{"compound": "amorphous InGaZnO4 (cooled at 270 K/ps)", "system": "O atom (bonded to 1 In, 2 Ga and 1 Zn; 3.81 Å from the defect) at an O vacancy (charge +2; the missing O was bonded to 1 In and 2 Ga; nearest metals Ga at 2.1 Å, In at 2.2 Å, Ga at 2.4 Å, Zn at 3.0 Å and Ga at 3.0 Å)", "method": "HSE06 on r²SCAN geometries", "remark": "such values missed their lab check; a learned potential made the glass; includes a lasting rearrangement of the glass", "¹⁷O quadrupole coupling constant (C_Q) [MHz]": -2.04}